Computed values

Compound & Space group & Functional & Bulk modulus K [GPa] \\
\hline
BaTiF₅ & C2/c & r2SCAN+U & 52 \\
SrMnRhO₆ & P312 & r2SCAN & 107 \\
CaAg2Si2 & I4/mmm & r2SCAN & 84 \\
Zr₄Co₂Zn₅ & P2/m & r2SCAN & 105 \\
Ca₅Al₂P₆ & Pbam & r2SCAN & 63 \\
Y₂RuO₆ & P2₁/c & r2SCAN & 84 \\
SrLaMg₄ & F4̄3m & r2SCAN & 32 \\
LaRh₅P₂ & Immm & r2SCAN & 190 \\
ScAg₃Zn₈ & P3m1 & r2SCAN & 97 \\
IrPd₃Ga₄ & R3 & r2SCAN & 167 \\
Ca6RhAu2 & P-62m & r2SCAN & 42 \\
Y₂CoC₄ & Ibam & r2SCAN & 146 \\
MgHfBi & P4/nmm & r2SCAN & 70 \\
Cd₃PCl₃ & P3̄m1 & r2SCAN+rVV10 & 42 \\
Ti3Ga2N & P4132 & r2SCAN & 170 \\
BaCu₂Al₉ & I4₁/amd & r2SCAN & 77 \\